Computed values

crystal & system & method & remark & In 3d core-level binding energy shift relative to the In average in the defect-free film [eV] \\
\hline
amorphous-phase InGaZnO$_4$ & In atom (with a share of the trapped electrons; neighbours O at 2.16, 2.17, 2.19 and 2.23 Å; nearest metal In at 2.81 Å; 1.52 Å from the defect) at an O vacancy (charge 0; the missing O was bonded to 3 In and 1 Zn; nearest metals In at 1.5 Å, In at 2.0 Å, In at 2.4 Å, Zn at 2.5 Å and Zn at 3.1 Å) & HSE06 ΔSCF on r²SCAN geometries & not checked against measurements; a learned potential made the glass & -0.07 \\